First-principles data

We ran rVV10 on MnCaCl4 in P2/m, no. 10 and found that its net magnetization is 0.83 μB/atom.
When S replacing Se (3-fold site) in a sheet of Bi2Se2Te (25% S) is calculated with DFT (LDA) (remark: doubtful), the electron affinity χ is 4.67 eV.
When the Sn2Cu2Pd(11-20) surface in P-6m2, no. 187 (6.6 Å film) is calculated with DFT-HSE06, the computed band gap E_g is 0.00 eV.
We ran rVV10 on In replacing Ag (11-fold site) in Cu2Ag3La2 in C2/m, no. 12 (1 in 12) (remark: doubtful: it includes the strain energy of another functional's geometry) and found that its substitution energy is -0.27 eV.
When Zr replacing Hf (14-fold site) in Ga2NiHf6 in P-62m, no. 189 (8.33% Zr) is calculated with DFT-r2SCAN, the unit-cell parameter a is 7.706 Å, the cell parameter along the c axis is 3.349 Å, the ⟨d⟩ from the doped site to its 2 NNs is 2.583 Å and the ΔV_atom/V_atom is 0.406 %.
When the Bi4Ga4CdS(0 1 0) surface in R3m, no. 160 (4.4 Å film) is calculated with PET-OMAD-S (machine-learned potential), the γ_surf is 0.31 J m⁻².
We ran PET-MAD-S 1.6 (machine-learned potential) on SnGeSeTe in R3m, no. 160 (remark: doubtful: it relaxed to a cell whose proportions differ from the given one's by over 8%; without LO-TO splitting) and found that its highest Γ-point phonon frequency is 177 cm⁻¹.
When a neutral missing F atom (site 2 of 3) in GaPdF6 in P-1, no. 2 (32-atom cell, from the pure elements) is calculated with DFT-PBEsol, the E_f is 2.42 eV.
When the Zn2Ir3Fe(0 1 0) surface in Cmmm, no. 65 (19.0 Å film) is calculated with DFT-r2SCAN, the electron work function is 5.08 eV.
When ZrHf4Se10 in C2/m, no. 12 is calculated with DFT-r2SCAN (remark: doubtful: it includes the strain energy of another functional's geometry), the ΔE_f is -1.56 eV/atom.
When the (110) surface of Ta2WMn in Fm-3m (4.4 Å film) is calculated with HISS, the computed band gap E_g is 0.00 eV.
When B2 ruthenium aluminide is calculated with MS1, the DOS near E_F (about ±0.4 eV) is 0.740 states/eV per atom.